First-principles data

CsRbCd2P2 (space group P4mm) by PBEsol0+SOC → bulk modulus 26 GPa
Ba2Pt2Zn (space group R-3m, #166), on the lattice of Ba2Rh2Zn by HSEsol → density of states within about 0.2 eV of the Fermi level 0.437 states/eV per atom